{"formula": "GeSi5C5Sn", "sg": "Cm", "case": "neutral Ge(Si) defect (next to 3 C and 1 Ge), 36-atom simulation cell", "xc": "PBE", "calculated gap between filled and empty levels [eV]": 0.074}
{"formula": "NbGa3", "sg": "I4/mmm", "case": "(100) surface, 9.4 Å film", "xc": "PBE", "work function [eV]": 4.22}